Computed values

According to DFT (PBE), ordered Sc₀.₇₅In₀.₂₅N in Pm3̄m, no. 221 (-1.6% biaxial strain in the (001) plane) (remark: doubtful) has an average ε_∞ of 11.87 and a long-wavelength index of refraction (isotropic average) of 3.445.